Simulation summary

crystal & space group & functional & interband ε$_{2}$ at 3 eV & interband ε$_{2}$ at 5 eV \\
\hline
monoclinic Pt$_{2}$Sr$_{2}$Zn & C2/c & r2SCAN & 8.9 & 5.6 \\